We ran r2SCAN meta-GGA on ZrV3 (space group Fm-3m, No. 225) and found that its D(E) averaged from about 0.2 eV below to about 0.2 eV above E_F is 1.611 states/eV per atom, its Fermi-surface average of v_F is 3.458 10⁵ m/s, its direction-averaged Drude plasma frequency is 6.005 eV and its orientation-averaged ρλ product is 5.404 10⁻¹⁶ Ω m².